Computed values

We ran r2SCAN meta-GGA on the (100) surface of SrAuAl4 [Cmcm] and found that its E_vac − E_F is 3.81 eV.